CH$_{3}$C(CH)NH on Si-terminated CoSi$_{2}$(111) by rev-vdW-DF2 → net charge of the adsorbed species by Bader analysis -1.08 e, work function change upon adsorption at one adsorbate per 1.12 nm² -1.10 eV, highest harmonic wavenumber of the adsorbate 3412 cm-1
C(CCH$_{3}$)CCCHCH ring adsorbed on Ni/Si-terminated NiSi(111) by rev-vdW-DF2 → net charge of the adsorbed species by Bader analysis -2.51 e, work function change upon adsorption at one adsorbate per 1.16 nm² -0.60 eV, highest harmonic wavenumber of the adsorbate 3125 cm-1
HCO on the (211) surface of iridium by rev-vdW-DF2 → net charge of the adsorbed species by Bader analysis -0.31 e, work function change upon adsorption at one adsorbate per 1.09 nm² -0.16 eV, highest harmonic wavenumber of the adsorbate 2894 cm-1
InCl3 adsorbed on Ru(0001), with a full layer of H in fcc hollows, coverage 0.99 per nm², intact by r2SCAN+rVV10 → net charge of the adsorbed species by Bader partitioning -0.22 e, ΔWF on adsorption 1.32 eV